{"formula": "calcium tin sulfide (CaSnS2)", "sg": "Imma", "xc": "PET-OMat-S+D3(BJ) (machine-learned potential)", "bulk modulus B_0 [GPa]": 61}
{"formula": "NbAuGa intermetallic", "sg": "P6_3/mmc", "xc": "PET-MAD-S 1.6 (machine-learned potential)", "bulk modulus B_0 [GPa]": 174}
{"formula": "cobalt manganese tantalum oxide (CoMn2TaO6)", "sg": "P1", "xc": "PBEsol", "bulk modulus B_0 [GPa]": 146}
{"formula": "In3NAsSb", "sg": "Cm", "case": "Cm order with 67% unlike pairs", "xc": "SevenNet-0 (machine-learned potential)", "bulk modulus B_0 [GPa]": 48}
{"formula": "CoPtPd2 intermetallic", "sg": "I-4m2", "xc": "PBEsol", "bulk modulus B_0 [GPa]": 227}
{"formula": "AgH4C2N3Te2", "sg": "P2_1/c", "xc": "r2SCAN+D3(BJ)", "bulk modulus B_0 [GPa]": 16}
{"formula": "Ni3Cu3Sn2 intermetallic", "sg": "Pmmm", "xc": "PBEsol", "bulk modulus B_0 [GPa]": 163}
{"formula": "Cu2GaBSe4", "sg": "Ama2", "xc": "PET-MAD-S 1.6 (machine-learned potential)", "bulk modulus B_0 [GPa]": 73}